| Crystal | Symmetry | System | Functional | Result |
|---|---|---|---|---|
| B2NP | I-42d | -1% uniaxial strain along [100] | vdW-DF-cx | energy relative to the unstrained cell 1.196 meV/atom; uniaxial stress, positive in tension -4.412 GPa |
| hexagonal gallium(II) sulfide | - | uniaxial [0001] strain of -2.25% | MACE-MPA-0+D3(BJ) (machine-learned potential) | energy relative to the unstrained cell 1.216 meV/atom; uniaxial stress, positive in tension -0.879 GPa |
| zinc-blende BP | F-43m | +2% uniaxial strain along [110], other dimensions held | WC | energy relative to the unstrained cell 5.180 meV/atom; uniaxial stress, positive in tension 7.590 GPa |
| HfSeTe | P3m1 | +1% biaxial strain in the (0001) plane | SCAN+rVV10 | energy relative to the unstrained cell 1.331 meV/atom; mean in-plane stress, positive in tension 0.932 GPa |
| trigonal Ca2BaBr6 | P-31m | +2.4% strain along [0001], no Poisson relaxation | PET-OMat-S (machine-learned potential) | energy relative to the unstrained cell 1.453 meV/atom; uniaxial stress, positive in tension 0.505 GPa |
| orthorhombic B4PAsSb2 | Amm2 | biaxial ε∥ = -0.75%, (010) plane | DFT (r2SCAN) | energy relative to the unstrained cell 1.814 meV/atom; mean in-plane stress, positive in tension -2.484 GPa |
| trigonal PtZrSSe3 | P3m1 | under biaxial strain of +2.25% in the (0001) plane, other dimensions fixed | SCAN+rVV10 | energy relative to the unstrained cell 12.66 meV/atom; mean in-plane stress, positive in tension 3.856 GPa |
| monoclinic Ga2Ag2SSe3 | C2 | biaxial ε∥ = -0.8%, (001) plane | DFT (r2SCAN) | energy relative to the unstrained cell 0.685 meV/atom; mean in-plane stress, positive in tension -0.572 GPa |